We ran DFT (r2SCAN) on vanadium diffusion by exchange with a vacancy in IrAl (Pm-3m) (replacing iridium, with an iridium-site vacancy as its partner) and found that its Bader charge of V (at the transition state) is 0.52 e, its magnetic moment of V (at the transition state) is 2.22 μB, its relaxation volume (at the transition state) is 4.2 Å³, its shortest V-Al distance (at the transition state) is 2.61 Å and its shortest V-Ir distance (at the transition state) is 2.94 Å. When a S–vacancy defect pair (SO–VZn) in ZnO (charge -1, spin 1/2, about Cs symmetry, nucleus: Zn with 3 O at 1.95 to 1.96 Å and 1 S at 2.30 Å, 2.3 Å from the atom with the most spin, mean of 2 alike) is calculated with r2SCAN on HSE06 geometries (remark: this charge is never the stable one; the isotropic part lacks core polarization), the isotropic ⁶⁷Zn hyperfine coupling a is -9.78 MHz and the axial ⁶⁷Zn hyperfine coupling b (A∥ = a + 2b) is 2.05 MHz. We ran r2SCAN on HSE06 geometries on a Zr–Zr defect pair (ZrAl–ZrAl) in α-Al2O3 (R-3c) (charge +1, spin 1/2, about D3 symmetry, nucleus: O with 3 Al at 1.85 to 2.00 Å and 1 Zr at 2.02 Å, 2.02 Å from the atom with the most spin, mean of 6 alike) (remark: in a test radical the isotropic part was over 25% off the all-electron value) and found that its isotropic ¹⁷O hyperfine coupling a is -3.11 MHz and its axial ¹⁷O hyperfine coupling b (A∥ = a + 2b) is -2.02 MHz. We ran harmonic transition-state theory on RPBE//rev-vdW-DF2 on the reaction CH3CH2OH* → CH2CH2OH* + H* on Pt(111) (remark: the reactant is unbound in this method, so this means little) and found that its log10 of the forward rate constant in s⁻¹ (200 °C) is 2.1, its log10 of the forward rate constant in s⁻¹ (300 °C) is 3.8 and its log10 of the forward rate constant in s⁻¹ (400 °C) is 5.0. When a free-standing 0.43 nm diameter [0001] nanowire of WC (P-6m2) (4 atoms per repeat, as W2C2, 300 K, current along the wire) is calculated with PBEsol on rescaled r2SCAN geometries (remark: not checked against measurements; partly reconstructed from the ideal cut; a lower magnetic state may have been missed; another spin state competes), the ballistic conductance is 3.52 G₀, the ballistic conductance per cross-sectional area is 1.87 ×10¹⁵ S/m², the ratio to the bulk's ballistic conductance per area is 7.63, the ratio to the bulk's conductivity (at the same constant relaxation time) is 7.93 and the share of the ballistic conductance in the majority spin channel is 55 %. When a 2-atom Re cluster on a free monolayer of MoS2, with one top S in 16 missing (unreacted with the surface) is calculated with DFT-PBEsol (remark: the same calculation in r2SCAN+rVV10 missed its lab check; only one of the forms has an atom in the vacancy; rests on an intact structure that is metastable against reacting with the surface; the flat form isn't level), the energy of the heaped or upright form less the flat-lying form is 3.20 eV. We ran hybrid DFT (HSE06) on a Be–Mg defect pair (BeGa–MgGa) in beta-Ga2O3 (C2/m) (charge -1, spin 1/2, on the Ga site with 4 O at a mean 1.84 Å and the Ga site with 6 O at a mean 2.00 Å, about C1 symmetry, nucleus: Ga with 4 O at 1.83 to 1.86 Å, 3.36 Å from the atom with the most spin) (remark: the isotropic part lacks core polarization) and found that its isotropic ⁶⁹Ga hyperfine coupling a is -10.0 MHz and its axial ⁶⁹Ga hyperfine coupling b (A∥ = a + 2b) is 0.47 MHz. When the etch step (*NH)(*O)SiF2 + HF(g) + NH3(g) → (*NH)SiF3 + *OH + NH3(g) (HF breaking the Si-O back bond, with NH3 as the proton's relay; once the site has reacted with 1 HF) on amorphous Si2N2O surface with 1.7 NH2/nm², 3.4 OH/nm² and 3.4 NH/nm² (at the Si that loses its 1.62 Å bond, starting from F at 1.58 and 1.60 Å, O at 1.62 Å and N at 1.68 Å, 1.18 nm² surface cell) is calculated with RPBE//r2SCAN+rVV10 (remark: r2SCAN+rVV10 missed its lab check on barriers; a higher saddle may lie on the way; a proton is already shared or passed in the adsorbed state; its edge-sharing tetrahedra may be unusually reactive; one patch of a glass that a learned potential made; one site of one small amorphous model; the surface is metastable, as it has a lower form), the activation barrier (from the adsorbed state) is 2.10 eV. We ran harmonic transition-state theory on rev-vdW-DF2 on cyclo[CH(SiI3)CHCHCHCH]* -> (C5H5)* + SiI3* on Si-terminated ZrSi2(021), cell axes c < a < b (remark: this method missed its lab check on barriers) and found that its log10 of the forward rate constant in s⁻¹ (200 °C) is 3.6, its log10 of the forward rate constant in s⁻¹ (300 °C) is 5.5, its log10 of the forward rate constant in s⁻¹ (400 °C) is 6.8, its log10 of the backward rate constant in s⁻¹ (300 °C, per site at unit coverages) is -1.7 and its log10 of the reaction probability per collision from the gas (300 °C) is -0.2. When Ag on Ge's site in rutile GeO2 (P42/mnm) (net spin 2 μB at charge -1 and 1 μB at charge -2) is calculated with HISS, the mass-weighted displacement ΔQ between the charge states (-1/-2) is 1.27 amu^½ Å and the largest displacement of an atom between the charge states (-1/-2) is 0.14 Å. When Si substituting for Zr at the cation-centred (111) coherent twin boundary in ZrN (Fm-3m) is calculated with PBEsol on r2SCAN geometries (remark: not checked against measurements; the reference site may not be converged; a lower structure may be missing), the segregation energy (on the site nearest the fault plane, negative if bound) is 0.746 eV and the segregation energy (on the lowest site near the fault, negative if bound) is -0.152 eV. We ran r2SCAN + one-dimensional multiphonon theory with HSE06 coupling on a Ge–Hf defect pair (GeSi–HfSi) in beta-Si3N4 (μ_tot(q = -1) = 1 μB, μ_tot(q = -2) = 0 μB, q = -1 in a metastable atomic configuration) (remark: it has rearranged away from the named sites; one charge is never the lowest (negative U); one vibration describes it poorly; other routes probably dominate; depends on where the coupling is taken; such values missed their lab check badly, and real capture can be far faster) and found that its direct multiphonon capture cross-section at 300 K (hole capture at charge -2) is 1e-16 cm². We ran HISS + transition-state theory with a kT/h prefactor on a Si dangling bond (backed by three Si, a centre of the Pb family) near the interface of SiO2/Si(001) (0.9 Å into the Si from interface 1, total charge 0, reaction: Si• + H2 → Si-H + H) (remark: one path at one site in one model; the released atom ends up bonded, not free; the products have a lower arrangement; the same calculation in HSE06 missed its lab check) and found that its log10 of the zero-point-corrected reverse rate per second (at 125 °C) is 7.4 and its log10 of the zero-point-corrected reverse rate per second (at 400 °C) is 9.9. When a primary S recoil in WS2 (2H structure, 3-fold W coordination, 150 atoms per simulation cell, 0 K, r2SCAN+rVV10 lattice, initial velocity ≈3° from [10-10] and 65° from one of the atom's outgoing bond vectors, along a line missing the W 3.7 Å ahead by 1.4 Å, single 24.8 eV recoil event) is calculated with RPBE on r2SCAN geometries (remark: not checked against measurements), the energy stored in the relaxed damage is 6.44 eV. We ran DFT (r2SCAN) on a Sr atom occupying a Zr lattice site (SrZr) in m-ZrO2 (μ_tot(q = 0) = 0 μB, μ_tot(q = -1) = 1 μB, q = -1 in a metastable atomic configuration) (remark: one charge is never the lowest (negative U); one vibration describes it poorly; from an extrapolated curve; such barriers missed their lab check, and real ones can be far lower) and found that its classical capture barrier from the configuration-coordinate curves (electron capture at charge 0) is 0.04 eV and its Marcus capture barrier (electron capture at charge 0) is 0.00 eV. When an In atom (bonded to 4 O at 2.04 to 2.07 Å) in amorphous In-Zn-O with In:Zn = 2:1 (pristine, quenched model 3) is calculated with DFT (r2SCAN) (remark: such values missed their lab check, which had only other elements; a learned potential made the glass), the quadrupole coupling C_Q of ¹¹⁵In is 307 MHz and the field-gradient asymmetry η is 0.27. We ran DFT (r2SCAN) on a free-standing 3.07 nm thick (100) film of CoSi (P213) (56 atomic layers, both faces Co/Si-terminated and cut 1.32 Å above the next Co/Si layer, 300 K, current along the less conductive in-plane <100> axis) (remark: not checked against measurements; magnetic here, unlike the bulk, perhaps spuriously; functionals differ widely on its moments) and found that its ballistic conductance per width (Fermi level shifted by -0.2 eV) is 8.57 G₀/nm, its ballistic conductance per width (Fermi level shifted by -0.1 eV) is 5.33 G₀/nm, its ballistic conductance per width (Fermi level shifted by +0.1 eV) is 4.87 G₀/nm and its ballistic conductance per width (Fermi level shifted by +0.2 eV) is 5.73 G₀/nm. When a shorted capacitor of wurtzite Al0.67Sc0.33N (0001) between Mo(110) electrodes (8 cation planes thick, ordered alloy with zigzag chains of the rarer cation, bcc Mo strained to fit the film, abrupt single-domain model, with Pt in place of the metal of the electrode's first plane at its top interface, at the top electrode) is calculated with PBEsol with a finer k-mesh on r2SCAN+rVV10 geometries (remark: the same calculation in r2SCAN+rVV10 missed its lab check; an electrode reconstructed; includes any change in the interface's bonding), the change in the electron barrier on polarization switching (pointing away from the electrode minus toward it) is 0.16 eV. When the reaction O-H* + ZrCp(NMe2)3 → O-Zr(C5H5)(NMe2)2* + HNMe2 (first ligand exchange) on hydroxylated monoclinic HfO2(-111), with 2.3 terminal OH, 2.3 bridging OH and 2.3 H2O per nm² (1.31 nm² cell) is calculated with r2SCAN+rVV10, the H-N distance at the transition state (a bond that the reaction forms) is 2.28 Å, the Zr-O distance at the transition state (a bond that the reaction forms) is 3.45 Å, the O-H distance at the transition state (a bond that the reaction breaks) is 0.98 Å, the Zr-N distance at the transition state (a bond that the reaction breaks) is 2.11 Å and the lower bound on the transition state's imaginary frequency is 138 cm-1. When the band of the C-C stretch of CH3 bonded to C (mixed with the N-C stretch of CH2 bonded to C and N; the lower in wavenumber of 2 such; one mode per cell) at the reacting site after the step O-H* + (O)2Hf(NEtMe)2* → (O)3Hf(NEtMe)* + HNEtMe (earlier: Hf(NEtMe)4 binds at O-H and loses NEtMe as HNEtMe, then the grafted group loses NEtMe as HNEtMe to another O-H) on amorphous SiO2 with 4.1 OH/nm² (cell covering 1.5 square nanometres) is calculated with DFT-PBEsol (remark: one small patch, and a learned potential made the glass; the product may have lower forms), the mean length of the stretching bonds is 1.521 Å. We ran harmonic transition-state theory on optB88-vdW//rev-vdW-DF2 on the reaction Mo(PhEt)2* → Mo(cyclo[C(CHCH3)CHCHCHCHCH])(PhEt)* + H* on Mo(110) precovered with 4.6 NH per nm² (1.75 nm² cell, PhEt: ethylbenzene) (remark: the same calculation in rev-vdW-DF2 missed its lab check on clean surfaces' barriers; the barrier may be far too high, as the path may not begin at the reactant's lowest pose; may be too fast, as any rise to the separated fragments isn't counted) and found that its log10 of the forward rate constant in s⁻¹ (200 °C) is 9.5, its log10 of the forward rate constant in s⁻¹ (300 °C) is 10.2 and its log10 of the forward rate constant in s⁻¹ (400 °C) is 10.7. We ran RPBE//rev-vdW-DF2 on N(CH3)2 adsorbate on gamma-TiAl(110) (Al termination) precovered with C at 8.8 nm⁻² (1.37 nm² of surface per periodic cell) (remark: the same calculation in rev-vdW-DF2 missed its lab check on clean surfaces; the surface itself rearranges; the layer rearranges into a lower form than its reference; an adsorbed state may be short-lived; may include a further rebuilding of the surface; the layer is metastable) and found that its formation energy (against CH4(g), NH3(g) and H2(g)) is 1.08 eV and its change in adsorption energy from the clean surface (positive if weaker) is -0.89 eV. When gaseous ZnH(hmds) (name: (bis(trimethylsilyl)amido)hydridozinc) is calculated with G0W0@ωB97X-D3(BJ)//ωB97X-D3(BJ) (remark: not checked against measurements), the binding energy of occupied level 8 (counted from the highest, with levels of like energy grouped) is 13.5 eV, the binding energy of occupied level 9 (counted from the highest, with levels of like energy grouped) is 13.9 eV, the binding energy of occupied level 10 (counted from the highest, with levels of like energy grouped) is 14.1 eV, the binding energy of occupied level 11 (counted from the highest, with levels of like energy grouped) is 14.3 eV, the binding energy of occupied level 12 (counted from the highest, with levels of like energy grouped) is 14.5 eV and the binding energy of occupied level 13 (counted from the highest, with levels of like energy grouped) is 14.6 eV. When an O atom (bonded to 1 In and 2 Ga; 3.80 Å from the defect) at an O vacancy holding one H (charge +1; as H on metal; the missing O was bonded to 1 In and 2 Ga; nearest metals Ga at 1.6 Å, In at 2.1 Å, Ga at 2.1 Å, In at 3.5 Å and Ga at 3.7 Å) in amorphous In-Ga-O with In:Ga = 1:1 is calculated with HSE06 on r2SCAN geometries (remark: such values missed their lab check; a learned potential made the glass), the quadrupole coupling C_Q of ¹⁷O is 4.57 MHz.